At the PBEsol level, a sheet of ZnHgBr4 (+3.6% biaxial strain in its plane) shows an ionization potential of 6.95 eV.
According to MS2, a sheet of WMoO6 (+1.6% biaxial strain in its plane) (remark: doubtful) has an ionization potential of 8.38 eV.
At the HSE03 level, a sheet of MnSb2F12 (-0.75% uniaxial strain in its plane, at right angles to a shortest lattice vector) shows an ionization potential of 9.83 eV.
According to PBE, a sheet of BiSb3S6 (+2% uniaxial strain in its plane, at right angles to a shortest lattice vector) (remark: doubtful) has an ionization potential of 5.42 eV.
According to HSE06, a sheet of nickel bromide (on the lattice of NiCl2) has an ionization potential of 6.83 eV.
At the PBE0@PBE level, a sheet of gallium selenide (+1.6% biaxial strain in its plane) shows an ionization potential of 6.61 eV.
According to HSE06, a sheet of GeSb2Se2Te2 (+1.5% uniaxial strain along a shortest lattice vector) (remark: doubtful: the step to a band edge, which was taken from another method's bands, may not hold here) has an ionization potential of 5.84 eV.
At the HSE06 level, a sheet of CdZnBr4 shows an ionization potential of 7.99 eV.
At the LDA level, a sheet of ScSbSe2Te (+2% biaxial strain in its plane) (remark: doubtful) shows an ionization potential of 5.08 eV.
At the LDA+SOC level, a sheet of PtSSe (+2% biaxial strain in its plane) (remark: doubtful) shows an ionization potential of 6.36 eV.
According to HSE06, a sheet of SnPtS4 (on the lattice of SnPtSe4) has an ionization potential of 7.01 eV.
At the PBE level, a sheet of molybdenum disulfide shows an ionization potential of 5.95 eV.
At the PBE+SOC level, a sheet of Hf2Se3Te (+2.4% biaxial strain in its plane) shows an ionization potential of 4.86 eV.
At the PBE0@PBE level, a sheet of Ge4Te3S (+0.8% biaxial strain in its plane) shows an ionization potential of 4.95 eV.
According to r²SCAN, a sheet of germanium diiodide has an ionization potential of 6.10 eV.
At the HSE03 level, a sheet of Ga3As2N (on the lattice of Ga3P2N) shows an ionization potential of 4.93 eV.
According to vdW-DF-cx, a sheet of Sn3Se5Te (remark: doubtful) has an ionization potential of 5.45 eV.
At the PBE level, a sheet of Al2TeSe (on the lattice of Ga2TeSe) (remark: doubtful) shows an ionization potential of 5.43 eV.
At the revPBE level, a sheet of GST124 (remark: doubtful) shows an ionization potential of 5.08 eV.
According to HSE06, a sheet of Sb2Se3 (-2% biaxial strain in its plane) has an ionization potential of 5.48 eV.
According to PBE, a sheet of Mo2Se3S (remark: doubtful) has an ionization potential of 5.56 eV.
According to LDA, a sheet of molybdenum ditelluride (+1% biaxial strain in its plane) has an ionization potential of 5.19 eV.
According to HSE06, a sheet of antimony oxysulfide (+1.2% uniaxial strain in its plane, at right angles to a shortest lattice vector) has an ionization potential of 5.92 eV.
According to PBE, a sheet of HfSTe (+1% biaxial strain in its plane) has an ionization potential of 4.66 eV.
At the HSE06 level, a sheet of gallium telluride (on the lattice of GaSe) shows an ionization potential of 4.71 eV.
At the HSE06@PBE level, a sheet of hafnium diselenide (+1.6% uniaxial strain in its plane, at right angles to a shortest lattice vector) shows an ionization potential of 5.81 eV.
According to PBE, a sheet of cobalt chloride (+1% uniaxial strain in its plane, at right angles to a shortest lattice vector) has an ionization potential of 6.29 eV.
According to PBE, a sheet of tin diselenide has an ionization potential of 6.05 eV.
According to PBEsol, a sheet of AlNbAs2Br2 (remark: doubtful) has an ionization potential of 5.42 eV.
At the HSE06@PBE level, a sheet of WMoSe4 (-1.6% biaxial strain in its plane) shows an ionization potential of 5.29 eV.
At the LDA level, a sheet of indium monoselenide shows an ionization potential of 6.20 eV.
At the PBEsol+D3(BJ) level, a sheet of Ga4TeSeS2 (+1% biaxial strain in its plane) (remark: doubtful) shows an ionization potential of 5.47 eV.